First-principles data

LAK on r2SCAN geometries predicts that the 8 Ga atoms in non-crystalline In–Ga–Zn oxide with [In]:[Ga]:[Zn] = 5:1:3 (non-defective cell, melt-quench realization 2) (remark: such values missed their lab check; a learned potential made the glass) has a mean abs(C_Q) of Ga-71 over all sites of 14.6 MHz. LAK on r2SCAN geometries predicts that the 12 Ga atoms in Ga-Zn-O in the amorphous phase (Ga:Zn at. ratio 1:5) (non-defective cell, melt-quench realization 1) (remark: such values missed their lab check; a learned potential made the glass) has a mean abs(C_Q) of Ga-71 over all sites of 17.1 MHz and a ⁷¹Ga QCC C_Q (mean magnitude over the 11 atoms with oxygen coordination number 4) of 17.8 MHz. HSE06 on r2SCAN geometries predicts that the 36 Ga atoms in In-Ga-O in the amorphous phase (In:Ga at. ratio 1:1) (non-defective cell, melt-quench realization 3) (remark: such values missed their lab check; a learned potential made the glass) has a mean abs(C_Q) of Ga-71 over all sites of 16.2 MHz, a ⁷¹Ga QCC C_Q (mean magnitude over the 23 atoms with oxygen coordination number 4) of 15.5 MHz and a ⁷¹Ga QCC C_Q (mean magnitude over the 11 atoms with oxygen coordination number 5) of 16.4 MHz. DFT-r2SCAN gives the 18 Ga atoms in non-crystalline In–Ga–Zn oxide with [In]:[Ga]:[Zn] = 1:1:2 (non-defective cell, melt-quench realization 6) (remark: such values missed their lab check; a learned potential made the glass) a mean abs(C_Q) of Ga-71 over all sites of 16.1 MHz and a ⁷¹Ga QCC C_Q (mean magnitude over the 16 atoms with oxygen coordination number 4) of 16.7 MHz. HSE06 on r2SCAN geometries gives the 6 Ga atoms in non-crystalline In–Ga–Zn oxide with [In]:[Ga]:[Zn] = 10:1:1 (non-defective cell, melt-quench realization 3) (remark: such values missed their lab check; a learned potential made the glass) a mean abs(C_Q) of Ga-71 over all sites of 12.3 MHz and a ⁷¹Ga QCC C_Q (mean magnitude over the 3 atoms with oxygen coordination number 5) of 11.3 MHz. r2SCAN with semicore states predicts that the 48 Ga atoms in non-crystalline In–Ga–Zn oxide with [In]:[Ga]:[Zn] = 1:4:1 (non-defective cell, melt-quench realization 2) (remark: such values missed their lab check; a learned potential made the glass) has a mean abs(C_Q) of Ga-71 over all sites of 17.4 MHz, a ⁷¹Ga QCC C_Q (mean magnitude over the 28 atoms with oxygen coordination number 4) of 18.8 MHz, a ⁷¹Ga QCC C_Q (mean magnitude over the 16 atoms with oxygen coordination number 5) of 15.9 MHz and a ⁷¹Ga QCC C_Q (mean magnitude over the 4 atoms with oxygen coordination number 6) of 14.0 MHz. r2SCAN with semicore states gives the 24 Ga atoms in amorphous InGaZnO4 (cooled at 3 K/ps) (defect-free, quenched sample 8) (remark: such values missed their lab check; a learned potential made the glass) a mean abs(C_Q) of Ga-71 over all sites of 15.9 MHz, a ⁷¹Ga QCC C_Q (mean magnitude over the 16 atoms with oxygen coordination number 4) of 17.2 MHz and a ⁷¹Ga QCC C_Q (mean magnitude over the 7 atoms with oxygen coordination number 5) of 13.4 MHz. DFT-r2SCAN predicts that the 28 Ga atoms in non-crystalline In–Ga–Zn oxide with [In]:[Ga]:[Zn] = 2:2:1 (non-defective cell, melt-quench realization 6) (remark: such values missed their lab check; a learned potential made the glass) has a mean abs(C_Q) of Ga-71 over all sites of 16.2 MHz, a ⁷¹Ga QCC C_Q (mean magnitude over the 19 atoms with oxygen coordination number 4) of 16.5 MHz and a ⁷¹Ga QCC C_Q (mean magnitude over the 9 atoms with oxygen coordination number 5) of 15.6 MHz. r2SCAN with semicore states gives the 21 Ga atoms in non-crystalline In–Ga–Zn oxide with [In]:[Ga]:[Zn] = 1:3:6 (non-defective cell, melt-quench realization 4) (remark: such values missed their lab check; a learned potential made the glass) a mean abs(C_Q) of Ga-71 over all sites of 16.5 MHz, a ⁷¹Ga QCC C_Q (mean magnitude over the 16 atoms with oxygen coordination number 4) of 17.1 MHz and a ⁷¹Ga QCC C_Q (mean magnitude over the 5 atoms with oxygen coordination number 5) of 14.6 MHz. HSE06 on r2SCAN geometries predicts that the 14 Ga atoms in non-crystalline In–Ga–Zn oxide with [In]:[Ga]:[Zn] = 2:1:2 (non-defective cell, melt-quench realization 1) (remark: such values missed their lab check; a learned potential made the glass) has a mean abs(C_Q) of Ga-71 over all sites of 16.1 MHz, a ⁷¹Ga QCC C_Q (mean magnitude over the 9 atoms with oxygen coordination number 4) of 15.4 MHz and a ⁷¹Ga QCC C_Q (mean magnitude over the 5 atoms with oxygen coordination number 5) of 17.3 MHz. DFT-r2SCAN gives the 12 Ga atoms in non-crystalline In–Ga–Zn oxide with [In]:[Ga]:[Zn] = 1:1:4 (non-defective cell, melt-quench realization 1) (remark: such values missed their lab check; a learned potential made the glass) a mean abs(C_Q) of Ga-71 over all sites of 15.6 MHz and a ⁷¹Ga QCC C_Q (mean magnitude over the 11 atoms with oxygen coordination number 4) of 15.0 MHz.